Within HSE12s, a (0001)-oriented Li2NiO2 surface in P-3m1 (film thickness 14.8 Å) is found to have an electron affinity of 0.81 eV.